{"compound": "TaRe3S4Te4", "space_group": "R3m, No. 160", "system": "vanadium at the tantalum position, 1/4 substitution", "method": "r2SCAN+SOC", "density of states within about 0.4 eV of the Fermi level [states/eV per atom]": 0.387}
{"compound": "TiTa5Al2C4", "space_group": "P3m1", "system": "Nb substituting for Ti, 1 in 4", "method": "r2SCAN meta-GGA", "density of states within about 0.4 eV of the Fermi level [states/eV per atom]": 0.259}
{"compound": "Hf4S4SeTe3", "space_group": "P3m1", "method": "HSE12s", "density of states within about 0.4 eV of the Fermi level [states/eV per atom]": 0.182}
{"compound": "RuPtNiAl3", "space_group": "P4mm", "method": "WC", "density of states within about 0.4 eV of the Fermi level [states/eV per atom]": 0.321}
{"compound": "Y6Te3Se2", "space_group": "C2/m, No. 12", "system": "point defect V_Se^{0}, 33-atom supercell", "method": "DFT (PBEsol)", "density of states within about 0.4 eV of the Fermi level [states/eV per atom]": 0.664}
{"compound": "LaPtCu4", "space_group": "F-43m, No. 216", "system": "point defect Ga_Pt, 1/4 substitution", "method": "DFT (PBEsol)", "density of states within about 0.4 eV of the Fermi level [states/eV per atom]": 0.443}
{"compound": "Mg7In2Ga", "space_group": "P3m1", "method": "r2SCAN meta-GGA", "density of states within about 0.4 eV of the Fermi level [states/eV per atom]": 0.339}
{"compound": "Mg9LaY2", "space_group": "C2/m", "method": "r2SCAN meta-GGA", "density of states within about 0.4 eV of the Fermi level [states/eV per atom]": 0.808}
{"compound": "HfNi2Si2", "space_group": "I4/mmm", "system": "In substituting for Si, 1 in 10", "method": "HSE06 hybrid DFT", "density of states within about 0.4 eV of the Fermi level [states/eV per atom]": 0.385}
{"compound": "Ga5As2Sb3", "space_group": "Cm", "system": "neutral Ga vacancy (site 2 of 5), 30-atom cell", "method": "DFT-LDA", "density of states within about 0.4 eV of the Fermi level [states/eV per atom]": 0.292}
{"compound": "La5Cu2Bi", "space_group": "I4/mcm, No. 140", "system": "point defect Ba_La (12-fold site), 1/20 substitution", "method": "r2SCAN meta-GGA", "remark": "doubtful: the cells may differ in a second way, such as a distortion that only some of them made, so their differences needn't come from the stated change", "density of states within about 0.4 eV of the Fermi level [states/eV per atom]": 1.047}
{"compound": "Ti2AsPSe8", "space_group": "C2/m, No. 12", "method": "HLE17", "density of states within about 0.4 eV of the Fermi level [states/eV per atom]": 0.413}
{"compound": "PtSeTe", "space_group": "P3m1, No. 156", "system": "point defect V_Se^{0} (site 4 of 4), 36-atom supercell", "method": "WC", "density of states within about 0.4 eV of the Fermi level [states/eV per atom]": 0.385}
{"compound": "La2YGaN", "space_group": "P4/mmm, No. 123", "system": "point defect V_La^{0}, 30-atom supercell", "method": "DFT (PBEsol)", "density of states within about 0.4 eV of the Fermi level [states/eV per atom]": 0.610}
{"compound": "Sc5Hf3N8", "space_group": "R-3m, No. 166", "system": "point defect P_N (next to 3 Hf and 3 Sc), 1/16 substitution", "method": "HSE06 hybrid DFT", "density of states within about 0.4 eV of the Fermi level [states/eV per atom]": 0.165}
{"compound": "Hf4CuGaC2", "space_group": "P-6m2", "system": "neutral Ga-on-Hf antisite (site 2 of 2), 32-atom cell", "method": "mBEEF", "density of states within about 0.4 eV of the Fermi level [states/eV per atom]": 0.427}